Simulation summary

According to DFT (r2SCAN), Pt5AlSb (space group P4/mmm, No. 123) has a quadrupole coupling size (Sb) of 38.1 MHz and a highest NQR line (Sb) of 11.4 MHz. At the DFT (r2SCAN) level, GdZrAu2Ga2 (space group P-6m2, No. 187) shows a quadrupole coupling size (Zr) of 7.15 MHz, a highest NQR line (Zr) of 2.14 MHz, a field gradient Vzz (Ga) of 6.66 ×10²¹ V/m², a field gradient's asymmetry (Ga) of 0.00, a quadrupole coupling size (Ga) of 27.5 MHz and a highest NQR line (Ga) of 13.8 MHz. At the DFT (r2SCAN) level, ScAu4In (space group Cmmm, No. 65) shows a quadrupole coupling size (In) of 64.1 MHz and a highest NQR line (In) of 10.4 MHz. According to DFT (r2SCAN), Na5MoO4N (space group Cmcm, No. 63) has a quadrupole coupling size (O) of 2.50 MHz, a highest NQR line (O) of 0.739 MHz, a field gradient Vzz (N) of -2.07 ×10²¹ V/m², a field gradient's asymmetry (N) of 0.42, a quadrupole coupling size (N) of 1.02 MHz and a highest NQR line (N) of 0.875 MHz.